Simulation summary

Compound	Method	Energy relative to the starting structure [eV]
Si: the Si(001) surface with 2 Ge and 3 H added, structure ab777f	PBEsol	-0.04
WSe2: monolayer WSe2 with 2 O and 1 H added, and 1 Se removed, structure 0e02e1	DFT (r2SCAN)	-0.30